Sn2VO3(BO3) in No. 1
functional: r2SCAN+rVV10
calculated min. direct gap: 1.15 eV

Mg3O2S in No. 26
functional: r2SCAN+rVV10
calculated min. direct gap: 3.50 eV